Computed values

At the PBE+D3(BJ) level, ZrSe2 (#164) (-2% uniaxial strain along [1-100]) shows a ΔE vs. the undeformed cell of 3.476 meV atom⁻¹ and a uniaxial stress (+ tensile, − compressive) of -2.054 GPa.